Computed values

Q: What does rev-vdW-DF2 give for MnFeSe₂ (P4̄m2)?
A: The mean density of states in a window of roughly ±0.2 eV centred on EF is 0.859 states/eV per atom, the average vF is 2.407 10⁵ m/s, the electron spin polarization in an energy window around EF is 7.02 % and the largest single-site spin moment (m_max) is 1.683 μ_B.

Q: What does GFN1-xTB (tight binding) give for boron nitride (P6̄m2) (started as WC type)?
A: The mean density of states in a window of roughly ±0.2 eV centred on EF is 0.332 states/eV per atom, the average vF is 4.951 10⁵ m/s and the total-energy difference E − E_P6̄m2 is 2370 meV per atom.

Q: What does DFT (PBE) give for VWO₅ (I4mm) (at 4.5 GPa)?
A: The mean density of states in a window of roughly ±0.2 eV centred on EF is 0.304 states/eV per atom.

Task: estimate the DFT-LDA result for In₂SSeTe (R3m).
Answer: mean density of states in a window of roughly ±0.2 eV centred on EF 0.232 states/eV per atom